Calculated properties

r²SCAN predicts that an O atom (neighbours Ga at 1.88 Å (which has 5 O), Ga at 1.92 Å (5 O), In at 2.29 Å (6 O); 2.6 Å from the defect) at interstitial H (charge -1; as H on metal; nearest metals Ga at 1.6 Å, Zn at 2.5 Å, Zn at 2.8 Å, Ga at 3.1 Å and Ga at 3.2 Å) in amorphous InGaZnO$_4$ quenched at 270 K/ps (remark: such values missed their lab check; a learned potential made the glass; usually not the lowest form at this charge) has a quadrupole coupling C_Q of ¹⁷O of -4.25 MHz and a field-gradient asymmetry η of 0.83.
r²SCAN gives an O atom (bonded to 4 In at 2.15 to 2.27 Å) in amorphous In-Ga-Zn oxide (In:Ga:Zn = 2:1:1) (defect-free, quenched sample 7) (remark: such values missed their lab check; a learned potential made the glass) a quadrupole coupling C_Q of ¹⁷O of -2.98 MHz and a field-gradient asymmetry η of 0.88.